Crystal	Space group	Method	Energy of formation [eV per atom]	experiment
Ag₃K₂FrSb₂	R3̄m, rhombohedral	r2SCAN+rVV10	-0.4	-
Np₂K₂O₇	Imma, orthorhombic	r2SCAN	-2.9	Np2K2O7 (phase not stated): formation enthalpy = -2932 kJ/mol (298.15 K)
AlAg₃Ba₂	Fmmm, orthorhombic	r2SCAN	-0.2	-
Al₃Ni₄Li	P4/mmm, tetragonal	r2SCAN	-0.5	-
AlV₈Ta₃	R3m, rhombohedral	r2SCAN	-0.1	-
BiK₂Rb₄Sb	P6̄m2, hexagonal	r2SCAN+rVV10	-0.5	-
Ag₂CmO₄	C2/c, monoclinic	r2SCAN	-1.4	-
TaBiSr₂O₆	C2/m, monoclinic	r2SCAN	-2.8	-
Ir₃Y₄Ge	Pmm2, orthorhombic	r2SCAN	-0.9	-
CaKBr₃	Cmcm, orthorhombic	r2SCAN+rVV10	-2.2	-
Bi₂Ti₈Sb	C2/m, monoclinic	r2SCAN	-0.2	-
Nb₂S₃	C2/m, monoclinic	r2SCAN	-1.3	-
BiIn₅Mg₄	Pmmm, orthorhombic	r2SCAN	-0.1	-
Y3Co2Ge4	C2/m	r2SCAN	-0.7	-
Au₆MnGe	I4/mmm, tetragonal	r2SCAN	0.0	-
Bi₂AgCsO₄	C2/m, monoclinic	r2SCAN+rVV10	-1.2	-
C₇H₈O₅	C2/c, monoclinic	r2SCAN+rVV10	-0.5	-
Pt₂Mg₅Sr	Immm, orthorhombic	r2SCAN	-0.6	-
Co₅Sc₆	Immm, orthorhombic	r2SCAN	-0.2	-
Ga₂VTi₃	P3̄m1, trigonal	r2SCAN	-0.4	-
SnTi₃H	Pm3̄m, cubic	r2SCAN	-0.4	-
Cs₂P₂S₆	Immm, orthorhombic	r2SCAN+rVV10	-0.9	-
InY₆P₂S₃	C2/m, monoclinic	r2SCAN	-1.8	-
CoCaH₄	Cmcm, orthorhombic	r2SCAN	-0.4	-
Sc₈O₃N₅	R3̄m, rhombohedral	r2SCAN	-2.6	-
CuRh₂Ti	Pmmn, orthorhombic	r2SCAN	-0.6	-
La2Au3Ga4Al	P-4m2	r2SCAN	-0.7	-
CeTl₃F₆	P2₁/c, monoclinic	r2SCAN+U	-2.9	-
Zr2In	C2/m	r2SCAN	-0.3	-
Cs3KTe2	P-4m2	r2SCAN+rVV10	-1.2	-
Rb₂GeOSeS	C2/m, monoclinic	r2SCAN+rVV10	-1.4	-
UY₃O₇	Cmcm, orthorhombic	r2SCAN+U	-3.8	-